rev-vdW-DF2 gives BH2* on Rh(211) at an acac precoverage of 1.7 nm⁻² (1.78 nm² cell, acac: acetylacetonate) (remark: an adsorbed state may be short-lived) a net Bader charge on the adsorbate of -0.05 e, a work function change on adsorption of 0.02 eV and a highest harmonic wavenumber of the adsorbate of 1793 cm-1.